Relaxed structures from a DFT study of SiH3N(CH3)2 adsorbed on Si-terminated tetragonal WSi2(112) precovered with 14.5 F per nm²

They can include metastable forms and reference structures, such as a clean host or a free molecule. Learned potentials proposed many of the starting structures, and made any amorphous part.

A slab (F18Si60W24), relaxed in rev-vdW-DF2 with the first 48 atoms held:
102
Lattice="12.8777 0 0 -3.2607 9.6582 0 0 0 25" pbc="T T F"
Si 3.079 3.092 6
Si 9.518 3.092 6
Si -0.154 6.311 6
Si 6.285 6.311 6
Si 3.051 9.531 6
Si 9.49 9.531 6
Si 5.51 2.3 6.67
Si 11.949 2.3 6.67
Si 2.276 5.519 6.67
Si 8.715 5.519 6.67
Si -0.957 8.739 6.67
Si 5.482 8.739 6.67
W 1.479 1.485 7.322
W 7.918 1.485 7.322
W 4.685 4.705 7.322
W 11.124 4.705 7.322
W 1.451 7.924 7.322
W 7.89 7.924 7.322
Si 3.887 0.671 7.973
Si 10.326 0.671 7.973
Si 0.654 3.89 7.973
Si 7.093 3.89 7.973
Si 3.86 7.109 7.973
Si 10.299 7.109 7.973
Si 3.085 3.098 8.643
Si 9.524 3.098 8.643
Si -0.148 6.317 8.643
Si 6.29 6.317 8.643
Si 3.057 9.537 8.643
Si 9.496 9.537 8.643
W 5.493 2.283 9.294
W 11.932 2.283 9.294
W 2.26 5.503 9.294
W 8.699 5.503 9.294
W -0.973 8.722 9.294
W 5.465 8.722 9.294
Si 1.462 1.468 9.946
Si 7.901 1.468 9.946
Si 4.668 4.688 9.946
Si 11.107 4.688 9.946
Si 1.435 7.907 9.946
Si 7.874 7.907 9.946
Si 3.893 0.676 10.616
Si 10.332 0.676 10.616
Si 0.66 3.896 10.616
Si 7.099 3.896 10.616
Si 3.866 7.115 10.616
Si 10.304 7.115 10.616
W 3.061 3.074 11.199
W 9.5 3.074 11.199
W -0.172 6.293 11.199
W 6.267 6.293 11.199
W 3.034 9.512 11.199
W 9.473 9.512 11.199
Si 5.504 2.304 11.981
Si 11.941 2.304 11.981
Si 2.269 5.523 11.981
Si 8.71 5.524 11.981
Si -0.962 8.743 11.981
Si 5.475 8.743 11.981
Si 1.456 1.454 12.732
Si 7.895 1.454 12.733
Si 4.662 4.673 12.732
Si 11.101 4.674 12.733
Si 1.429 7.893 12.733
Si 7.867 7.893 12.732
W 3.944 0.745 13.206
W 10.382 0.744 13.205
W 0.71 3.963 13.205
W 7.15 3.965 13.206
W 3.915 7.182 13.205
W 10.356 7.184 13.206
Si 3.034 3.114 13.728
Si 9.478 3.116 13.729
Si -0.194 6.335 13.729
Si 6.24 6.333 13.728
Si 3.011 9.555 13.729
Si 9.446 9.553 13.728
F -0.086 2.755 15.093
F 6.363 2.754 15.091
F 3.119 5.974 15.094
F 9.569 5.973 15.091
F -0.103 9.192 15.091
F 6.325 9.194 15.093
Si 11.34 1.949 15.316
Si 4.906 1.958 15.314
Si 1.668 5.168 15.316
Si 8.112 5.177 15.314
Si -1.56 8.396 15.314
Si 4.874 8.388 15.316
F 4.194 3.18 16.105
F 10.62 3.161 16.116
F 0.948 6.38 16.116
F 7.4 6.4 16.104
F -2.271 9.62 16.104
F 4.154 9.6 16.115
F 5.086 0.94 16.525
F 11.528 0.926 16.522
F 1.856 4.145 16.522
F 8.291 4.16 16.526
F -1.381 7.38 16.525
F 5.062 7.365 16.521

A slab (F18Si60W24), relaxed in rev-vdW-DF2 with the first 48 atoms held:
102
Lattice="12.8777 0 0 -3.2607 9.6582 0 0 0 25" pbc="T T F"
Si 3.079 3.092 6
Si 9.518 3.092 6
Si -0.154 6.311 6
Si 6.285 6.311 6
Si 3.051 9.531 6
Si 9.49 9.531 6
Si 5.51 2.3 6.67
Si 11.949 2.3 6.67
Si 2.276 5.519 6.67
Si 8.715 5.519 6.67
Si -0.957 8.739 6.67
Si 5.482 8.739 6.67
W 1.479 1.485 7.322
W 7.918 1.485 7.322
W 4.685 4.705 7.322
W 11.124 4.705 7.322
W 1.451 7.924 7.322
W 7.89 7.924 7.322
Si 3.887 0.671 7.973
Si 10.326 0.671 7.973
Si 0.654 3.89 7.973
Si 7.093 3.89 7.973
Si 3.86 7.109 7.973
Si 10.299 7.109 7.973
Si 3.085 3.098 8.643
Si 9.524 3.098 8.643
Si -0.148 6.317 8.643
Si 6.29 6.317 8.643
Si 3.057 9.537 8.643
Si 9.496 9.537 8.643
W 5.493 2.283 9.294
W 11.932 2.283 9.294
W 2.26 5.503 9.294
W 8.699 5.503 9.294
W -0.973 8.722 9.294
W 5.465 8.722 9.294
Si 1.462 1.468 9.946
Si 7.901 1.468 9.946
Si 4.668 4.688 9.946
Si 11.107 4.688 9.946
Si 1.435 7.907 9.946
Si 7.874 7.907 9.946
Si 3.893 0.676 10.616
Si 10.332 0.676 10.616
Si 0.66 3.896 10.616
Si 7.099 3.896 10.616
Si 3.866 7.115 10.616
Si 10.304 7.115 10.616
W 3.063 3.077 11.198
W 9.505 3.061 11.221
W 6.269 6.296 11.249
W 3.042 9.536 11.233
W 9.481 9.513 11.246
W -0.176 6.319 11.29
Si 11.975 2.23 12.031
Si 5.5 2.293 11.986
Si 2.271 5.512 11.964
Si 8.664 5.482 11.987
Si 5.442 8.702 12.001
Si -1.027 8.756 12.055
Si 1.515 1.521 12.543
Si 7.835 7.909 12.519
Si 1.466 7.984 12.543
Si 7.89 1.504 12.657
Si 4.62 4.62 12.733
Si 11.009 4.591 12.655
W 3.833 7.128 13.124
W 3.961 0.724 13.198
W 10.342 0.691 13.203
W 7.135 3.924 13.226
W 0.743 3.953 13.225
W 10.275 7.171 13.249
Si 3.09 3.011 13.756
Si 9.501 3.072 13.796
Si -0.412 6.053 13.776
Si 3.099 9.456 13.8
Si 6.028 6.184 13.858
Si 8.747 8.873 14.473
Si 8.603 0.13 14.97
F 2.733 6.482 15.014
F 2.642 0.038 15.069
Si 11.549 1.748 15.079
F -0.321 3.094 15.057
F 9.389 6.042 15.091
Si -1.284 8.18 15.103
F 0.251 7.442 15.234
F 6.038 2.832 15.279
Si 1.979 5 15.284
F 0.067 0.724 15.389
Si 5 1.545 15.43
Si 8.163 4.921 15.387
F 8.294 8.352 15.929
F 5.396 8.507 15.943
F 8.304 1.309 16.028
F 3.209 4.375 16.111
F 5.786 0.476 16.358
F 8.916 3.984 16.448
F 7.187 5.745 16.366
F 3.91 1.999 16.508
F 0.945 5.253 16.479
F 11.02 1.875 16.57
F -1.773 8.055 16.607

A slab (F18Si60W24), relaxed in rev-vdW-DF2 with the first 48 atoms held:
102
Lattice="12.8777 0 0 -3.2607 9.6582 0 0 0 25" pbc="T T F"
Si 3.079 3.092 6
Si 9.518 3.092 6
Si -0.154 6.311 6
Si 6.285 6.311 6
Si 3.051 9.531 6
Si 9.49 9.531 6
Si 5.51 2.3 6.67
Si 11.949 2.3 6.67
Si 2.276 5.519 6.67
Si 8.715 5.519 6.67
Si -0.957 8.739 6.67
Si 5.482 8.739 6.67
W 1.479 1.485 7.322
W 7.918 1.485 7.322
W 4.685 4.705 7.322
W 11.124 4.705 7.322
W 1.451 7.924 7.322
W 7.89 7.924 7.322
Si 3.887 0.671 7.973
Si 10.326 0.671 7.973
Si 0.654 3.89 7.973
Si 7.093 3.89 7.973
Si 3.86 7.109 7.973
Si 10.299 7.109 7.973
Si 3.085 3.098 8.643
Si 9.524 3.098 8.643
Si -0.148 6.317 8.643
Si 6.29 6.317 8.643
Si 3.057 9.537 8.643
Si 9.496 9.537 8.643
W 5.493 2.283 9.294
W 11.932 2.283 9.294
W 2.26 5.503 9.294
W 8.699 5.503 9.294
W -0.973 8.722 9.294
W 5.465 8.722 9.294
Si 1.462 1.468 9.946
Si 7.901 1.468 9.946
Si 4.668 4.688 9.946
Si 11.107 4.688 9.946
Si 1.435 7.907 9.946
Si 7.874 7.907 9.946
Si 3.893 0.676 10.616
Si 10.332 0.676 10.616
Si 0.66 3.896 10.616
Si 7.099 3.896 10.616
Si 3.866 7.115 10.616
Si 10.304 7.115 10.616
W 3.078 3.086 11.218
W 9.5 3.076 11.199
W -0.163 6.292 11.234
W 6.253 6.293 11.212
W 3.035 9.519 11.233
W 9.493 9.527 11.271
Si 2.263 5.499 11.872
Si 11.941 2.283 11.981
Si 8.697 5.502 11.983
Si -0.995 8.722 12.039
Si 5.425 8.766 12.019
Si 5.517 2.225 12.054
Si 1.543 1.516 12.539
Si 1.41 7.898 12.546
Si 7.952 1.52 12.559
Si 4.657 4.661 12.729
Si 7.806 7.83 12.717
Si 11.068 4.636 12.757
W 0.705 3.903 13.138
W 10.398 0.74 13.221
W 7.116 3.95 13.211
W 3.851 7.116 13.166
W 10.342 7.13 13.224
W 3.959 0.687 13.287
Si 3.009 3.052 13.759
Si 9.429 3.082 13.76
Si -0.175 6.179 13.767
Si 6.233 6.324 13.758
Si 9.338 9.341 13.839
Si 2.507 5.434 14.497
Si 2.423 8.83 14.489
F 0.738 0.7 14.698
F -0.166 3.016 15.042
Si 4.931 8.297 15.049
F 6.165 2.86 15.106
F 6.279 9.291 15.079
F 9.425 5.963 15.186
F -0.389 9.251 15.232
F 7.176 0.095 15.269
Si 11.396 1.976 15.304
Si 4.82 1.916 15.422
Si 8.001 5.112 15.38
Si -1.448 7.977 15.42
F 1.96 8.241 15.915
F 2.337 5.344 16.088
F 3.858 2.982 16.188
F 10.525 3.033 16.164
F 7.179 6.229 16.226
F -0.569 6.927 16.283
F 11.835 1.01 16.499
F 8.235 4.058 16.552
F 4.923 7.792 16.551
F -2.464 8.469 16.551
F 5.295 1.1 16.707

A slab (F18Si60W24), relaxed in rev-vdW-DF2 with the first 48 atoms held:
102
Lattice="12.8777 0 0 -3.2607 9.6582 0 0 0 25" pbc="T T F"
Si 3.079 3.092 6
Si 9.518 3.092 6
Si -0.154 6.311 6
Si 6.285 6.311 6
Si 3.051 9.531 6
Si 9.49 9.531 6
Si 5.51 2.3 6.67
Si 11.949 2.3 6.67
Si 2.276 5.519 6.67
Si 8.715 5.519 6.67
Si -0.957 8.739 6.67
Si 5.482 8.739 6.67
W 1.479 1.485 7.322
W 7.918 1.485 7.322
W 4.685 4.705 7.322
W 11.124 4.705 7.322
W 1.451 7.924 7.322
W 7.89 7.924 7.322
Si 3.887 0.671 7.973
Si 10.326 0.671 7.973
Si 0.654 3.89 7.973
Si 7.093 3.89 7.973
Si 3.86 7.109 7.973
Si 10.299 7.109 7.973
Si 3.085 3.098 8.643
Si 9.524 3.098 8.643
Si -0.148 6.317 8.643
Si 6.29 6.317 8.643
Si 3.057 9.537 8.643
Si 9.496 9.537 8.643
W 5.493 2.283 9.294
W 11.932 2.283 9.294
W 2.26 5.503 9.294
W 8.699 5.503 9.294
W -0.973 8.722 9.294
W 5.465 8.722 9.294
Si 1.462 1.468 9.946
Si 7.901 1.468 9.946
Si 4.668 4.688 9.946
Si 11.107 4.688 9.946
Si 1.435 7.907 9.946
Si 7.874 7.907 9.946
Si 3.893 0.676 10.616
Si 10.332 0.676 10.616
Si 0.66 3.896 10.616
Si 7.099 3.896 10.616
Si 3.866 7.115 10.616
Si 10.304 7.115 10.616
W 9.483 3.074 11.195
W -0.181 6.277 11.21
W 3.084 3.097 11.277
W 6.282 6.306 11.271
W 3.038 9.531 11.251
W 9.484 9.517 11.273
Si 5.493 2.272 12.021
Si 11.912 2.287 11.995
Si 2.241 5.526 11.966
Si 8.705 5.504 12.002
Si -0.966 8.7 12.017
Si 5.456 8.72 12.025
Si 1.469 1.454 12.481
Si 4.678 4.687 12.491
Si 7.849 7.907 12.584
Si 7.877 1.511 12.668
Si 11.09 4.663 12.733
Si 1.401 7.891 12.749
W 3.842 7.125 13.119
W 3.944 0.707 13.232
W 10.348 0.735 13.222
W 0.702 3.906 13.183
W 7.132 3.962 13.225
W 10.341 7.15 13.219
Si 9.491 3.135 13.736
Si -0.144 6.287 13.737
Si 2.857 2.819 13.829
Si 3.131 9.467 13.816
Si 5.922 6.111 13.883
Si 9.267 9.328 13.892
F 0.686 0.643 14.764
Si 8.623 0.159 14.999
F -0.288 2.94 15.038
Si 1.953 5.034 15.019
F 3.483 4.118 15.128
F 9.626 5.926 15.144
F 2.822 6.453 15.103
F 6.038 2.829 15.234
Si 8.115 5.207 15.241
F -0.273 9.247 15.194
Si 11.261 1.909 15.32
Si 5.015 1.537 15.442
Si -1.38 8.007 15.398
F 7.366 6.616 15.682
F 5.423 8.533 15.968
F 8.303 1.327 16.069
F 10.404 3.033 16.13
F -0.478 6.969 16.266
F 5.785 0.492 16.398
F 3.941 2.065 16.514
F 1.47 4.863 16.517
F 11.727 1.011 16.556
F 8.124 4.425 16.619
F -2.363 8.488 16.562

A slab (C2F18H9NSi61W24), relaxed in rev-vdW-DF2 with the first 48 atoms held:
115
Lattice="12.8777 0 0 -3.2607 9.6582 0 0 0 27.5" pbc="T T F"
Si 3.079 3.092 6
Si 9.518 3.092 6
Si -0.154 6.311 6
Si 6.285 6.311 6
Si 3.051 9.531 6
Si 9.49 9.531 6
Si 5.51 2.3 6.67
Si 11.949 2.3 6.67
Si 2.276 5.519 6.67
Si 8.715 5.519 6.67
Si -0.957 8.739 6.67
Si 5.482 8.739 6.67
W 1.479 1.485 7.322
W 7.918 1.485 7.322
W 4.685 4.705 7.322
W 11.124 4.705 7.322
W 1.451 7.924 7.322
W 7.89 7.924 7.322
Si 3.887 0.671 7.973
Si 10.326 0.671 7.973
Si 0.654 3.89 7.973
Si 7.093 3.89 7.973
Si 3.86 7.109 7.973
Si 10.299 7.109 7.973
Si 3.085 3.098 8.643
Si 9.524 3.098 8.643
Si -0.148 6.317 8.643
Si 6.29 6.317 8.643
Si 3.057 9.537 8.643
Si 9.496 9.537 8.643
W 5.493 2.283 9.294
W 11.932 2.283 9.294
W 2.26 5.503 9.294
W 8.699 5.503 9.294
W -0.973 8.722 9.294
W 5.465 8.722 9.294
Si 1.462 1.468 9.946
Si 7.901 1.468 9.946
Si 4.668 4.688 9.946
Si 11.107 4.688 9.946
Si 1.435 7.907 9.946
Si 7.874 7.907 9.946
Si 3.893 0.676 10.616
Si 10.332 0.676 10.616
Si 0.66 3.896 10.616
Si 7.099 3.896 10.616
Si 3.866 7.115 10.616
Si 10.304 7.115 10.616
W 9.499 3.073 11.221
W -0.186 6.287 11.213
W 6.281 6.302 11.241
W 9.477 9.511 11.233
W 3.078 3.096 11.294
W 3.034 9.533 11.252
Si 5.5 2.28 12.029
Si 11.931 2.254 12.004
Si 2.255 5.536 11.963
Si 8.702 5.498 12.012
Si -1.009 8.714 12.043
Si 5.448 8.706 11.997
Si 1.433 1.431 12.502
Si 4.715 4.699 12.52
Si 7.859 7.919 12.515
Si 7.897 1.516 12.663
Si 11.084 4.697 12.715
Si 1.402 7.9 12.744
W 3.859 7.123 13.127
W 3.941 0.713 13.236
W 10.339 0.699 13.196
W 0.7 3.94 13.174
W 7.154 3.945 13.23
W 10.302 7.184 13.279
Si -0.153 6.309 13.726
Si 2.825 2.807 13.821
Si 9.548 3.114 13.77
Si 3.125 9.464 13.806
Si 6.013 6.147 13.87
Si 8.765 8.888 14.469
Si 8.608 0.156 14.976
F -0.366 3.161 15.035
Si 1.982 5.047 14.999
Si 11.552 1.776 15.055
F 9.427 6.027 15.147
F 2.828 6.482 15.112
F -0.364 9.381 15.14
F 3.483 4.157 15.162
F 0.096 0.794 15.318
F 6.012 2.832 15.293
Si 8.203 4.894 15.397
Si -1.324 8.034 15.414
Si 4.985 1.541 15.451
F 8.228 8.402 15.91
F 8.298 1.323 16.048
F 5.392 8.533 15.963
F -0.266 7.081 16.215
F 5.745 0.495 16.423
F 7.229 5.722 16.384
F 3.905 2.063 16.53
F 8.933 3.955 16.477
F 1.436 4.873 16.482
F 11.046 1.872 16.56
F -2.148 8.511 16.698
H 4.735 6.184 16.955
H 2.953 7.805 17.35
C 4.688 5.876 18.014
H 4.939 4.808 18.082
C 2.909 7.497 18.408
H 5.471 6.455 18.54
N 3.37 6.132 18.557
H 1.873 7.598 18.757
H 2.83 3.61 18.981
H 3.544 8.207 18.973
Si 2.537 4.958 19.541
H 1.089 5.293 19.506
H 3.004 4.989 20.965

A slab (C2F18H9NSi61W24), relaxed in rev-vdW-DF2 with the first 48 atoms held:
115
Lattice="12.8777 0 0 -3.2607 9.6582 0 0 0 27.5" pbc="T T F"
Si 3.079 3.092 6
Si 9.518 3.092 6
Si -0.154 6.311 6
Si 6.285 6.311 6
Si 3.051 9.531 6
Si 9.49 9.531 6
Si 5.51 2.3 6.67
Si 11.949 2.3 6.67
Si 2.276 5.519 6.67
Si 8.715 5.519 6.67
Si -0.957 8.739 6.67
Si 5.482 8.739 6.67
W 1.479 1.485 7.322
W 7.918 1.485 7.322
W 4.685 4.705 7.322
W 11.124 4.705 7.322
W 1.451 7.924 7.322
W 7.89 7.924 7.322
Si 3.887 0.671 7.973
Si 10.326 0.671 7.973
Si 0.654 3.89 7.973
Si 7.093 3.89 7.973
Si 3.86 7.109 7.973
Si 10.299 7.109 7.973
Si 3.085 3.098 8.643
Si 9.524 3.098 8.643
Si -0.148 6.317 8.643
Si 6.29 6.317 8.643
Si 3.057 9.537 8.643
Si 9.496 9.537 8.643
W 5.493 2.283 9.294
W 11.932 2.283 9.294
W 2.26 5.503 9.294
W 8.699 5.503 9.294
W -0.973 8.722 9.294
W 5.465 8.722 9.294
Si 1.462 1.468 9.946
Si 7.901 1.468 9.946
Si 4.668 4.688 9.946
Si 11.107 4.688 9.946
Si 1.435 7.907 9.946
Si 7.874 7.907 9.946
Si 3.893 0.676 10.616
Si 10.332 0.676 10.616
Si 0.66 3.896 10.616
Si 7.099 3.896 10.616
Si 3.866 7.115 10.616
Si 10.304 7.115 10.616
W 9.5 3.073 11.223
W -0.187 6.286 11.213
W 6.281 6.302 11.239
W 9.477 9.511 11.233
W 3.077 3.096 11.294
W 3.035 9.532 11.251
Si 5.498 2.279 12.029
Si 11.934 2.256 12.005
Si 2.255 5.536 11.964
Si 8.701 5.497 12.012
Si -1.011 8.713 12.044
Si 5.448 8.706 11.995
Si 1.434 1.433 12.504
Si 4.716 4.7 12.516
Si 7.858 7.917 12.514
Si 7.897 1.516 12.659
Si 11.085 4.698 12.716
Si 1.401 7.898 12.743
W 3.859 7.124 13.126
W 3.941 0.711 13.236
W 10.34 0.699 13.193
W 0.702 3.943 13.182
W 7.152 3.943 13.228
W 10.3 7.184 13.28
Si -0.154 6.31 13.728
Si 2.831 2.808 13.825
Si 9.548 3.116 13.772
Si 3.117 9.462 13.802
Si 6.012 6.145 13.871
Si 8.76 8.888 14.467
Si 8.596 0.146 14.95
F -0.368 3.162 15.043
Si 1.993 5.047 15.011
Si 11.549 1.777 15.052
F 3.497 4.141 15.142
F 2.844 6.479 15.099
F -0.369 9.37 15.146
F 9.419 6.017 15.156
F 0.091 0.795 15.323
F 6.015 2.813 15.3
Si 8.186 4.891 15.395
Si -1.333 8.028 15.416
Si 4.984 1.526 15.458
F 8.223 8.406 15.915
F 5.392 8.504 15.917
F 8.303 1.29 16.055
F -0.289 7.058 16.214
F 5.743 0.471 16.42
F 7.208 5.735 16.369
F 3.901 2.046 16.531
F 8.892 3.954 16.494
F 1.496 4.891 16.512
F 11.04 1.867 16.559
F -2.157 8.504 16.703
H 4.64 6.01 17.218
H 6.942 9.319 18.11
H 3.425 7.884 18.231
Si 4.46 6.841 18.45
H 5.228 9.595 18.522
H 7.931 7.05 18.596
C 6.143 9.079 18.835
N 5.932 7.649 18.918
H 6.882 5.816 19.346
C 7.103 6.892 19.311
H 4.07 5.906 19.549
H 6.459 9.479 19.817
H 7.455 7.209 20.31

A slab (C2F18H9NSi61W24), relaxed in rev-vdW-DF2 with the first 48 atoms held:
115
Lattice="12.8777 0 0 -3.2607 9.6582 0 0 0 27.5" pbc="T T F"
Si 3.079 3.092 6
Si 9.518 3.092 6
Si -0.154 6.311 6
Si 6.285 6.311 6
Si 3.051 9.531 6
Si 9.49 9.531 6
Si 5.51 2.3 6.67
Si 11.949 2.3 6.67
Si 2.276 5.519 6.67
Si 8.715 5.519 6.67
Si -0.957 8.739 6.67
Si 5.482 8.739 6.67
W 1.479 1.485 7.322
W 7.918 1.485 7.322
W 4.685 4.705 7.322
W 11.124 4.705 7.322
W 1.451 7.924 7.322
W 7.89 7.924 7.322
Si 3.887 0.671 7.973
Si 10.326 0.671 7.973
Si 0.654 3.89 7.973
Si 7.093 3.89 7.973
Si 3.86 7.109 7.973
Si 10.299 7.109 7.973
Si 3.085 3.098 8.643
Si 9.524 3.098 8.643
Si -0.148 6.317 8.643
Si 6.29 6.317 8.643
Si 3.057 9.537 8.643
Si 9.496 9.537 8.643
W 5.493 2.283 9.294
W 11.932 2.283 9.294
W 2.26 5.503 9.294
W 8.699 5.503 9.294
W -0.973 8.722 9.294
W 5.465 8.722 9.294
Si 1.462 1.468 9.946
Si 7.901 1.468 9.946
Si 4.668 4.688 9.946
Si 11.107 4.688 9.946
Si 1.435 7.907 9.946
Si 7.874 7.907 9.946
Si 3.893 0.676 10.616
Si 10.332 0.676 10.616
Si 0.66 3.896 10.616
Si 7.099 3.896 10.616
Si 3.866 7.115 10.616
Si 10.304 7.115 10.616
W 3.058 3.081 11.195
W -0.178 6.3 11.191
W 6.27 6.302 11.243
W 3.034 9.514 11.234
W 9.479 9.515 11.237
W 9.528 3.097 11.3
Si 2.273 5.521 11.948
Si 5.461 8.71 11.884
Si 5.474 2.294 11.982
Si 8.693 5.476 12.049
Si -1.031 8.738 12.044
Si 11.966 2.247 12.051
Si 1.51 1.516 12.539
Si 11.176 4.752 12.539
Si 7.868 7.885 12.529
Si 7.821 1.425 12.674
Si 1.385 7.888 12.712
Si 4.604 4.652 12.783
W 3.865 7.155 13.138
W 3.937 0.708 13.209
W 10.328 0.67 13.196
W 7.117 3.912 13.239
W 0.745 3.953 13.19
W 10.321 7.171 13.279
Si 3.1 3.018 13.746
Si -0.169 6.243 13.732
Si 6.124 6.273 13.785
Si 3.013 9.47 13.773
Si 9.323 2.893 13.868
Si 8.74 8.829 14.51
Si 5.326 9.06 14.514
F 10.32 3.747 14.912
F -0.207 2.998 15.029
Si 11.586 1.71 15.065
F 2.763 6.476 15.068
F -0.608 9.583 15.063
F 5.958 2.914 15.247
Si 2.022 4.971 15.256
F 9.23 5.992 15.278
F 0.074 0.644 15.358
Si 4.995 1.564 15.413
Si -1.297 8.089 15.361
Si 7.934 4.972 15.455
F 8.159 8.357 15.938
F 3.284 4.352 16.07
F 0.027 7.438 16.056
F 5.264 8.895 16.114
F 5.975 0.629 16.317
F 6.888 5.872 16.313
F 0.996 5.083 16.479
F 11.074 1.8 16.568
F 3.924 1.913 16.551
F 8.367 3.945 16.608
F -2.142 8.309 16.701
H 3.248 7.675 17.427
H 4.786 6.818 17.744
C 3.856 7.176 18.202
H 5.045 4.38 18.335
H 1.209 6.921 18.492
N 3.115 6.081 18.791
H 2.835 3.486 19.029
H 4.113 7.951 18.951
Si 3.855 4.556 19.209
C 1.8 6.434 19.287
H 1.257 5.539 19.618
H 1.864 7.141 20.137
H 4.293 4.54 20.643

A slab (C2F18H9NSi61W24), relaxed in rev-vdW-DF2 with the first 48 atoms held:
115
Lattice="12.8777 0 0 -3.2607 9.6582 0 0 0 27.5" pbc="T T F"
Si 3.079 3.092 6
Si 9.518 3.092 6
Si -0.154 6.311 6
Si 6.285 6.311 6
Si 3.051 9.531 6
Si 9.49 9.531 6
Si 5.51 2.3 6.67
Si 11.949 2.3 6.67
Si 2.276 5.519 6.67
Si 8.715 5.519 6.67
Si -0.957 8.739 6.67
Si 5.482 8.739 6.67
W 1.479 1.485 7.322
W 7.918 1.485 7.322
W 4.685 4.705 7.322
W 11.124 4.705 7.322
W 1.451 7.924 7.322
W 7.89 7.924 7.322
Si 3.887 0.671 7.973
Si 10.326 0.671 7.973
Si 0.654 3.89 7.973
Si 7.093 3.89 7.973
Si 3.86 7.109 7.973
Si 10.299 7.109 7.973
Si 3.085 3.098 8.643
Si 9.524 3.098 8.643
Si -0.148 6.317 8.643
Si 6.29 6.317 8.643
Si 3.057 9.537 8.643
Si 9.496 9.537 8.643
W 5.493 2.283 9.294
W 11.932 2.283 9.294
W 2.26 5.503 9.294
W 8.699 5.503 9.294
W -0.973 8.722 9.294
W 5.465 8.722 9.294
Si 1.462 1.468 9.946
Si 7.901 1.468 9.946
Si 4.668 4.688 9.946
Si 11.107 4.688 9.946
Si 1.435 7.907 9.946
Si 7.874 7.907 9.946
Si 3.893 0.676 10.616
Si 10.332 0.676 10.616
Si 0.66 3.896 10.616
Si 7.099 3.896 10.616
Si 3.866 7.115 10.616
Si 10.304 7.115 10.616
W 3.055 3.077 11.197
W 6.261 6.298 11.238
W 3.038 9.518 11.227
W 9.52 3.083 11.301
W -0.167 6.318 11.283
W 9.481 9.51 11.251
Si 5.458 8.711 11.877
Si 5.476 2.301 11.975
Si 2.276 5.501 11.972
Si 8.653 5.47 12.018
Si 11.971 2.216 12.056
Si -1.035 8.748 12.062
Si 1.517 1.517 12.541
Si 11.09 4.667 12.461
Si 7.839 7.871 12.54
Si 1.463 7.959 12.547
Si 7.815 1.416 12.681
Si 4.616 4.664 12.789
W 3.865 7.151 13.133
W 3.949 0.721 13.206
W 10.322 0.657 13.208
W 0.74 3.945 13.219
W 7.114 3.904 13.241
W 10.287 7.157 13.259
Si 3.125 3.039 13.751
Si -0.449 6 13.8
Si 6.153 6.299 13.791
Si 3.01 9.457 13.775
Si 9.313 2.877 13.882
Si 8.715 8.805 14.523
Si 5.337 9.012 14.514
F 10.318 3.703 14.943
F 2.779 6.412 15.043
F 2.616 0.043 15.072
Si 11.573 1.68 15.09
F -0.194 2.942 15.066
Si -1.266 8.164 15.116
F 5.97 2.938 15.235
Si 1.961 4.956 15.283
F 9.231 5.977 15.264
F 0.272 7.477 15.286
F 0.056 0.584 15.408
Si 5.027 1.574 15.401
Si 7.926 4.969 15.452
F 8.21 8.306 15.972
F 5.268 8.856 16.115
F 3.12 4.27 16.175
F 6.034 0.652 16.291
F 6.887 5.867 16.32
F 0.915 5.259 16.468
F 11.058 1.764 16.593
F 3.973 1.901 16.561
F 8.36 3.943 16.607
F -1.774 8.049 16.622
H 3.262 7.607 17.429
H 4.81 6.764 17.731
C 3.891 7.134 18.204
H 5.059 4.327 18.325
H 1.256 6.894 18.602
N 3.171 6.055 18.846
H 4.168 7.933 18.92
H 2.899 3.475 19.198
Si 3.932 4.545 19.27
C 1.879 6.427 19.386
H 1.346 5.545 19.764
H 1.977 7.158 20.213
H 4.471 4.572 20.67
